Calculated properties

MgLa14Bi [P4/mmm], neutral La vacancy (site 4 of 5), 32-atom cell
functional: DFT (r2SCAN)
mean outward shift of the defect site's first shell of neighbours: -0.155 Å
largest shift of a host atom: 0.533 Å

Cd2Zn5S6Te [R3m], neutral S-site vacancy (VS) (site 5 of 6), supercell size: 42 atoms
functional: DFT (r2SCAN)
mean outward shift of the defect site's first shell of neighbours: -0.170 Å
largest shift of a host atom: 0.919 Å

In2Al5Sb7 [I-4m2], neutral In vacancy, 28-atom cell
functional: DFT (r2SCAN)
mean outward shift of the defect site's first shell of neighbours: -0.234 Å
largest shift of a host atom: 0.237 Å

CrAu3 [I4/mmm], neutral Au-site vacancy (VAu) (site 2 of 2), supercell size: 32 atoms
functional: DFT (r2SCAN)
mean outward shift of the defect site's first shell of neighbours: -0.050 Å
largest shift of a host atom: 0.073 Å

ScCoNiGe2 [I-4m2], neutral Sc-on-Ge antisite, 25-atom cell
functional: DFT (r2SCAN)
mean outward shift of the defect site's first shell of neighbours: 0.131 Å
largest shift of a host atom: 0.193 Å

InGa3P2As2 [Amm2], neutral P vacancy (next to 4 Ga), 32-atom cell
functional: DFT (r2SCAN)
mean outward shift of the defect site's first shell of neighbours: -0.031 Å
largest shift of a host atom: 0.585 Å

La2Rh4ZnGa3 [P-4m2], neutral Rh vacancy (site 2 of 3), 30-atom cell
functional: DFT (r2SCAN)
mean outward shift of the defect site's first shell of neighbours: -0.132 Å
largest shift of a host atom: 0.158 Å

MgGeP2 [P-4m2], neutral P on the Ge site (PGe), supercell size: 32 atoms
functional: DFT (r2SCAN)
mean outward shift of the defect site's first shell of neighbours: -0.137 Å
largest shift of a host atom: 0.137 Å

BaCaGa2Si2 [P6_3/mmc], neutral Ga-site vacancy (VGa), supercell size: 36 atoms
functional: DFT (r2SCAN)
mean outward shift of the defect site's first shell of neighbours: 0.003 Å
largest shift of a host atom: 0.233 Å

RhPt2Cu5 [I4/mmm], neutral Rh on the Cu site (RhCu) (next to 6 Cu, 4 Pt and 2 Rh), supercell size: 32 atoms
functional: DFT (r2SCAN)
mean outward shift of the defect site's first shell of neighbours: 0.015 Å
largest shift of a host atom: 0.047 Å

Hg2Zn3S4Se [I-4m2], neutral Zn-on-Hg antisite, 30-atom cell
functional: hybrid DFT (HSE06)
mean outward shift of the defect site's first shell of neighbours: -0.170 Å
largest shift of a host atom: 0.171 Å

ordered W0.75Mo0.25 [I4/mmm], neutral W-site vacancy (VW) (site 3 of 3), supercell size: 32 atoms
functional: DFT (r2SCAN)
mean outward shift of the defect site's first shell of neighbours: -0.026 Å
largest shift of a host atom: 0.039 Å